CsGdNiO3 (space group Cmcm, no. 63) / r²SCAN+U shifted to the HSE06 gap / long-wavelength refractive index: 1.88 / electronic dielectric constant: 3.52 / index of refraction at 589 nm: 1.92 / birefringence in the long-wavelength limit: 0.107 / birefringence (λ = 589 nm): 0.126 / Abbe number: 28
Sr2LuRuO6 double perovskite / r²SCAN shifted to the HSE06 gap / long-wavelength refractive index: 2.26 / electronic dielectric constant: 5.09 / index of refraction at 589 nm: 2.41 / birefringence in the long-wavelength limit: 0.022 / birefringence (λ = 589 nm): 0.044 / direct absorption onset at α = 1 μm⁻¹: 2.88 eV
Tl3SmBi2S6 (space group C2/m, no. 12) / r²SCAN+rVV10 shifted to the HSE06 gap / long-wavelength refractive index: 3.16 / electronic dielectric constant: 10.0 / index of refraction at 589 nm: 3.81 / birefringence in the long-wavelength limit: 0.035 / birefringence (λ = 589 nm): 0.037 / direct absorption onset at α = 1 μm⁻¹: 2.13 eV
SrY2S4 (space group I-42d, no. 122) / r²SCAN shifted to the HSE06 gap / long-wavelength refractive index: 2.51 / electronic dielectric constant: 6.30 / index of refraction at 589 nm: 2.66 / birefringence in the long-wavelength limit: 0.004 / birefringence (λ = 589 nm): 0.004 / Abbe number: 13
ordered Na0.8Li0.2Br (space group C2/m, no. 12) / r²SCAN+rVV10 shifted to the HSE06 gap / long-wavelength refractive index: 1.71 / electronic dielectric constant: 2.94 / index of refraction at 589 nm: 1.74 / birefringence in the long-wavelength limit: 0.000 / birefringence (λ = 589 nm): 0.000 / Abbe number: 37
Na2Ge2Se5 (space group Pna21, no. 33) / r²SCAN+rVV10 shifted to the HSE06 gap / long-wavelength refractive index: 2.44 / electronic dielectric constant: 5.96 / index of refraction at 589 nm: 2.68 / birefringence in the long-wavelength limit: 0.111 / birefringence (λ = 589 nm): 0.154 / direct absorption onset at α = 1 μm⁻¹: 2.48 eV
Sr3P2F (space group C2/c) / r²SCAN+rVV10 shifted to the HSE06 gap / long-wavelength refractive index: 2.42 / electronic dielectric constant: 5.88 / index of refraction at 589 nm: 2.75 / birefringence in the long-wavelength limit: 0.179 / birefringence (λ = 589 nm): 0.286 / direct absorption onset at α = 1 μm⁻¹: 2.23 eV
Ho3NSe3 (space group C2/c) / r²SCAN shifted to the HSE06 gap / long-wavelength refractive index: 2.55 / electronic dielectric constant: 6.51 / index of refraction at 589 nm: 2.74 / birefringence in the long-wavelength limit: 0.062 / birefringence (λ = 589 nm): 0.079 / direct absorption onset at α = 1 μm⁻¹: 2.98 eV
copper antimony disulfide (space group Pnma, no. 62) / r²SCAN+rVV10 shifted to the HSE06 gap / long-wavelength refractive index: 3.37 / electronic dielectric constant: 11.4 / index of refraction at 589 nm: 4.56 / birefringence in the long-wavelength limit: 0.143 / birefringence (λ = 589 nm): 0.779 / direct absorption onset at α = 1 μm⁻¹: 1.64 eV
C6H12N2O7Te (space group P-1) / r²SCAN+rVV10 shifted to the HSE06 gap / long-wavelength refractive index: 1.72 / electronic dielectric constant: 2.96 / index of refraction at 589 nm: 1.75 / birefringence in the long-wavelength limit: 0.256 / birefringence (λ = 589 nm): 0.286 / Abbe number: 29
CsTeSe3 (space group P21/c, no. 14) / r²SCAN+rVV10 shifted to the HSE06 gap / long-wavelength refractive index: 2.96 / electronic dielectric constant: 8.75 / index of refraction at 589 nm: 3.71 / birefringence in the long-wavelength limit: 0.634 / birefringence (λ = 589 nm): 1.074 / direct absorption onset at α = 1 μm⁻¹: 1.71 eV
K2SrZn2H8 (space group R-3m, no. 166) / r²SCAN shifted to the HSE06 gap / long-wavelength refractive index: 1.83 / electronic dielectric constant: 3.35 / index of refraction at 589 nm: 1.88 / birefringence in the long-wavelength limit: 0.034 / birefringence (λ = 589 nm): 0.044 / Abbe number: 22
Ca3PBr3 (space group P21/m, no. 11) / r²SCAN+rVV10 shifted to the HSE06 gap / long-wavelength refractive index: 2.05 / electronic dielectric constant: 4.20 / index of refraction at 589 nm: 2.17 / birefringence in the long-wavelength limit: 0.030 / birefringence (λ = 589 nm): 0.062 / direct absorption onset at α = 1 μm⁻¹: 2.77 eV
SrAgF6 (space group P-1, no. 2) / r²SCAN shifted to the HSE06 gap / long-wavelength refractive index: 2.02 / electronic dielectric constant: 4.10 / index of refraction at 589 nm: 2.37 / birefringence in the long-wavelength limit: 0.319 / birefringence (λ = 589 nm): 0.736 / direct absorption onset at α = 1 μm⁻¹: 2.19 eV
MnCl2·4H2O (space group P21/c, no. 14) / r²SCAN+U+rVV10 shifted to the HSE06 gap / long-wavelength refractive index: 1.61 / electronic dielectric constant: 2.60 / index of refraction at 589 nm: 1.63 / birefringence in the long-wavelength limit: 0.051 / birefringence (λ = 589 nm): 0.054 / Abbe number: 54; vs lab value: refractive index 1.575 (monoclinic, at 589 nm)
ordered Cs1.5Li0.5PaSe3 (space group C2/m, no. 12) / r²SCAN+rVV10 shifted to the HSE06 gap / long-wavelength refractive index: 2.17 / electronic dielectric constant: 4.69 / index of refraction at 589 nm: 2.28 / birefringence in the long-wavelength limit: 0.063 / birefringence (λ = 589 nm): 0.076 / direct absorption onset at α = 1 μm⁻¹: 2.30 eV
mercuric bromide (space group P-3m1, no. 164) / r²SCAN+rVV10 shifted to the HSE06 gap / long-wavelength refractive index: 2.23 / electronic dielectric constant: 4.97 / index of refraction at 589 nm: 2.35 / birefringence in the long-wavelength limit: 0.025 / birefringence (λ = 589 nm): 0.014 / Abbe number: 12; vs lab value: HgBr2 (Cmc21): refractive index 1.922 (at 589 nm, middle principal value)
copper(II) fluoride (space group Cmmm, no. 65) / r²SCAN shifted to the HSE06 gap / long-wavelength refractive index: 1.66 / electronic dielectric constant: 2.77 / index of refraction at 589 nm: 1.70 / birefringence in the long-wavelength limit: 0.271 / birefringence (λ = 589 nm): 0.305 / Abbe number: 27
Fr2PdH6 (space group Fm-3m, no. 225) / r²SCAN shifted to the HSE06 gap / long-wavelength refractive index: 1.77 / electronic dielectric constant: 3.14 / index of refraction at 589 nm: 1.82 / Abbe number: 21 / direct absorption onset at α = 1 μm⁻¹: 4.40 eV / computed absorption onset relative to the band gap: 0.01 eV
RbH5 (space group C2/m, no. 12) / r²SCAN shifted to the HSE06 gap / long-wavelength refractive index: 1.67 / electronic dielectric constant: 2.80 / index of refraction at 589 nm: 1.74 / birefringence in the long-wavelength limit: 0.308 / birefringence (λ = 589 nm): 0.370 / Abbe number: 12
Mn2F7 (space group P-1, no. 2) / r²SCAN+U+rVV10 shifted to the HSE06 gap / long-wavelength refractive index: 1.63 / electronic dielectric constant: 2.66 / index of refraction at 589 nm: 1.66 / birefringence in the long-wavelength limit: 0.163 / birefringence (λ = 589 nm): 0.177 / Abbe number: 28
RbTl2ReF8 (space group P2/m, no. 10) / r²SCAN shifted to the HSE06 gap / long-wavelength refractive index: 1.65 / electronic dielectric constant: 2.73 / index of refraction at 589 nm: 1.72 / birefringence in the long-wavelength limit: 0.105 / birefringence (λ = 589 nm): 0.213 / direct absorption onset at α = 1 μm⁻¹: 2.41 eV
C16H22N10O10 (space group P-1, no. 2) / r²SCAN+rVV10 shifted to the HSE06 gap / long-wavelength refractive index: 1.76 / electronic dielectric constant: 3.10 / index of refraction at 589 nm: 1.81 / birefringence in the long-wavelength limit: 0.323 / birefringence (λ = 589 nm): 0.371 / Abbe number: 22
Cu2FeZr3S8 (space group R-3m) / r²SCAN shifted to the HSE06 gap / long-wavelength refractive index: 3.65 / electronic dielectric constant: 13.4 / index of refraction at 589 nm: 3.18 / birefringence in the long-wavelength limit: 0.092 / birefringence (λ = 589 nm): 0.275 / direct absorption onset at α = 1 μm⁻¹: 0.82 eV
C6H8BKN4 (space group Cmc21, no. 36) / r²SCAN+rVV10 shifted to the HSE06 gap / long-wavelength refractive index: 1.68 / electronic dielectric constant: 2.82 / index of refraction at 589 nm: 1.71 / birefringence in the long-wavelength limit: 0.038 / birefringence (λ = 589 nm): 0.040 / Abbe number: 36
NiP3O9 (space group Pbcm, no. 57) / r²SCAN+U shifted to the HSE06 gap / long-wavelength refractive index: 1.72 / electronic dielectric constant: 2.95 / index of refraction at 589 nm: 1.84 / birefringence in the long-wavelength limit: 0.220 / birefringence (λ = 589 nm): 0.341 / direct absorption onset at α = 1 μm⁻¹: 2.54 eV
silver dichromate (space group P-1, no. 2) / r²SCAN shifted to the HSE06 gap / long-wavelength refractive index: 2.50 / electronic dielectric constant: 6.26 / index of refraction at 589 nm: 2.84 / birefringence in the long-wavelength limit: 0.328 / birefringence (λ = 589 nm): 0.582 / direct absorption onset at α = 1 μm⁻¹: 2.49 eV
CaHfTi2O7 (space group P-1, no. 2) / r²SCAN shifted to the HSE06 gap / long-wavelength refractive index: 2.15 / electronic dielectric constant: 4.63 / index of refraction at 589 nm: 2.21 / birefringence in the long-wavelength limit: 0.084 / birefringence (λ = 589 nm): 0.090 / Abbe number: 27
AcHIBr (space group R3m) / r²SCAN+rVV10 shifted to the HSE06 gap / long-wavelength refractive index: 2.06 / electronic dielectric constant: 4.24 / index of refraction at 589 nm: 2.12 / birefringence in the long-wavelength limit: 0.038 / birefringence (λ = 589 nm): 0.044 / Abbe number: 24
ordered Rb1.5Li0.5CdH4 (space group P-3m1, no. 164) / r²SCAN shifted to the HSE06 gap / long-wavelength refractive index: 1.77 / electronic dielectric constant: 3.13 / index of refraction at 589 nm: 1.82 / birefringence in the long-wavelength limit: 0.000 / birefringence (λ = 589 nm): 0.002 / Abbe number: 22
C20H8S2 (space group P21/c, no. 14) / r²SCAN+rVV10 shifted to the HSE06 gap / long-wavelength refractive index: 2.23 / electronic dielectric constant: 4.99 / index of refraction at 589 nm: 2.58 / birefringence in the long-wavelength limit: 0.454 / birefringence (λ = 589 nm): 0.385 / direct absorption onset at α = 1 μm⁻¹: 2.44 eV
bismuth titanate (space group Aea2, no. 41) / r²SCAN shifted to the HSE06 gap / long-wavelength refractive index: 2.38 / electronic dielectric constant: 5.67 / index of refraction at 589 nm: 2.47 / birefringence in the long-wavelength limit: 0.062 / birefringence (λ = 589 nm): 0.075 / Abbe number: 22; vs lab value: Bi4Ti3O12 (phase not stated): refractive index 2.6725 (at 589 nm)